DFT results

We ran MACE-MPA-0 (machine-learned potential) on the point defect Si_P in chalcopyrite zinc tin phosphide (space group I-42d, tetragonal) (1 out of 16) and found that its energy of substitution is 1.22 eV.
We ran r2SCAN on a sheet of SnZnTe2 (space group P63mc) (2 layers) (remark: doubtful) and found that its ionization potential (IP) is 5.90 eV.
We ran PET-MAD-S 1.6 (machine-learned potential) on the barium palladium germanide Ba2PdGe (space group R3m, rhombohedral) and found that its lowest ω_opt(Γ) (< 0 if imaginary) is 56.54 1/cm.
When Ag substituting for Cu in TiCuAl (space group I4mm) (1 in 9) is calculated with MS-PBEl, the D(E) averaged from about 0.4 eV below to about 0.4 eV above EF is 0.657 states/eV per atom.
When the point defect Pt_Co in Co-Cu-Al compound Co2CuAl2 (space group R-3m, rhombohedral) (1 out of 14) is calculated with r2SCAN, the lattice parameter a is 2.687 angstrom, the unit cell dimension c is 30.70 angstrom, the average distance from the dopant site to its 12 nearest neighbors is 2.644 angstrom and the volumetric strain based on volume per atom is 1.394 %.
When Pb substituting for Bi (next to 1 Bi, 6 Ca and 1 Zn) in Ca2Zn2Bi3 (space group P-1) (1 in 12) is calculated with HISS, the D(E) averaged from about 0.4 eV below to about 0.4 eV above EF is 0.119 states/eV per atom.
When vanadium substituting for Hf in hafnium nickel phosphide HfNiP (space group Pnma, orthorhombic) (1 out of 8) is calculated with PBEsol, the energy of substitution is 1.19 eV.
We ran r2SCAN on the point defect Vac_Ba^× in barium nickel tin antimonide BaNi2SnSb (space group P4/nmm, tetragonal) (30 atoms per supercell, pure elements as reference) and found that its E_form is 3.65 eV.